DFT results

| compound | space group | system | functional | result |
|---|---|---|---|---|
| Ti3Mo3Ge2Si | P-62m | (10-10) surface, 12.0 Å film | HSE06 | calculated energy band gap 0.00 eV |
| Mg5Pd4Ni | P4/mmm | Fe incorporated on the Pd sublattice (next to 8 Mg, 1 Ni and 5 Pd), sublattice concentration 1/16 | r²SCAN | a 3.040 angstrom; c-axis lattice parameter 16.55 angstrom; average distance from the dopant site to its 14 nearest neighbors 2.906 angstrom; volume change per atom 0.094 % |
| ordered CaY2Al0.5Ga0.5O | I4/mmm | - | HISS | V/N 21.0 Å3/atom |
| Cd2OS | Cmc21 | (110) surface, 3.5 Å film | r2SCAN+SOC | valence band maximum below the vacuum level 6.02 eV |